Calculated properties

- ScNaTe2 in R-3m, no. 166: DFT (PBEsol) second-order elastic constant C13 21.29 GPa, second-order elastic constant C33 51.13 GPa, second-order elastic constant C44 20.14 GPa, Poisson's ratio (Hill) 0.251, isotropic aggregate V_P 3.632 km/s, transverse sound velocity v_t of the polycrystalline aggregate 2.093 km/s
- AuAlS2 in P42/m: r2SCAN meta-GGA second-order elastic constant C13 8.72 GPa, second-order elastic constant C33 73.70 GPa, second-order elastic constant C44 7.00 GPa, Poisson's ratio (Hill) 0.236, isotropic aggregate V_P 2.246 km/s, transverse sound velocity v_t of the polycrystalline aggregate 1.321 km/s
- TiSiC2 in P6_3mc, no. 186: DFT (PBEsol) second-order elastic constant C13 128.5 GPa, second-order elastic constant C33 248.1 GPa, second-order elastic constant C44 53.56 GPa, Poisson's ratio (Hill) 0.320, isotropic aggregate V_P 8.956 km/s, transverse sound velocity v_t of the polycrystalline aggregate 4.605 km/s
- TiLi4S4 in I-42m, no. 121: DFT (PBEsol) second-order elastic constant C13 18.00 GPa, second-order elastic constant C33 31.76 GPa, second-order elastic constant C44 10.96 GPa, Poisson's ratio (Hill) 0.287, isotropic aggregate V_P 4.905 km/s, transverse sound velocity v_t of the polycrystalline aggregate 2.682 km/s
- RaCrS2 in P4/nmm: r2SCAN meta-GGA second-order elastic constant C13 19.73 GPa, second-order elastic constant C33 99.51 GPa, second-order elastic constant C44 17.68 GPa, largest single-site spin moment (m_max) 3.523 μ_B, orbital magnetic moment μ_L of the most magnetic species -0.021 μ_B, Poisson's ratio (Hill) 0.281
- Mn4Nb2GeSi in P4/mmm, no. 123: DFT (PBEsol) second-order elastic constant C13 159.2 GPa, second-order elastic constant C33 441.1 GPa, second-order elastic constant C44 82.72 GPa, largest single-site spin moment (m_max) 0.389 μ_B, Poisson's ratio (Hill) 0.315, isotropic aggregate V_P 6.621 km/s
- Sr2CN2H2 in P-3m1, no. 164: r2SCAN meta-GGA second-order elastic constant C13 33.21 GPa, second-order elastic constant C33 99.47 GPa, second-order elastic constant C44 3.38 GPa, Poisson's ratio (Hill) 0.387, isotropic aggregate V_P 4.625 km/s, transverse sound velocity v_t of the polycrystalline aggregate 1.988 km/s
- Ag2Cs3I in P4/mmm, no. 123: r2SCAN meta-GGA second-order elastic constant C13 5.87 GPa, second-order elastic constant C33 16.08 GPa, second-order elastic constant C44 6.64 GPa, Poisson's ratio (Hill) 0.232, isotropic aggregate V_P 2.018 km/s, transverse sound velocity v_t of the polycrystalline aggregate 1.192 km/s
- AuAg3S2 in R32, no. 155: DFT (PBEsol) second-order elastic constant C13 39.34 GPa, second-order elastic constant C33 69.81 GPa, second-order elastic constant C44 1.83 GPa, Poisson's ratio (Hill) 0.450
- HfKS2 in R-3m, no. 166: DFT-LDA second-order elastic constant C13 45.08 GPa, second-order elastic constant C33 119.6 GPa, second-order elastic constant C44 50.36 GPa, Poisson's ratio (Hill) 0.244, isotropic aggregate V_P 4.784 km/s, transverse sound velocity v_t of the polycrystalline aggregate 2.784 km/s
- InGaAlP3 in P3m1: DFT (PBEsol) second-order elastic constant C13 41.76 GPa, second-order elastic constant C33 153.4 GPa, second-order elastic constant C44 36.22 GPa, Poisson's ratio (Hill) 0.273, Vickers hardness predicted by an empirical model 6.280 GPa, isotropic aggregate V_P 5.889 km/s
- MgRb2Cl2Br2 in I4/mmm, no. 139: DFT-LDA second-order elastic constant C13 12.87 GPa, second-order elastic constant C33 49.32 GPa, second-order elastic constant C44 3.34 GPa, Poisson's ratio (Hill) 0.338, isotropic aggregate V_P 3.370 km/s, transverse sound velocity v_t of the polycrystalline aggregate 1.668 km/s
- ZnCd2MgTe4 in P-42m, no. 111: GAM second-order elastic constant C13 24.37 GPa, second-order elastic constant C33 42.70 GPa, second-order elastic constant C44 19.27 GPa, Poisson's ratio (Hill) 0.297, isotropic aggregate V_P 3.235 km/s, transverse sound velocity v_t of the polycrystalline aggregate 1.738 km/s
- Al3CuP2S2 in P-4m2, no. 115: PBEsol+U+SOC second-order elastic constant C13 66.87 GPa, second-order elastic constant C33 115.5 GPa, second-order elastic constant C44 50.52 GPa, Poisson's ratio (Hill) 0.300, isotropic aggregate V_P 6.891 km/s, transverse sound velocity v_t of the polycrystalline aggregate 3.682 km/s
- MgPb2Si2O7 in P-42_1m, no. 113: DFT (PBEsol) second-order elastic constant C13 50.54 GPa, second-order elastic constant C33 124.9 GPa, second-order elastic constant C44 33.82 GPa, Poisson's ratio (Hill) 0.305, isotropic aggregate V_P 4.602 km/s, transverse sound velocity v_t of the polycrystalline aggregate 2.437 km/s
- GeHfO3 in R3m, no. 160: DFT (PBEsol) second-order elastic constant C13 86.93 GPa, second-order elastic constant C33 131.3 GPa, second-order elastic constant C44 44.81 GPa, Poisson's ratio (Hill) 0.333, isotropic aggregate V_P 5.207 km/s, transverse sound velocity v_t of the polycrystalline aggregate 2.603 km/s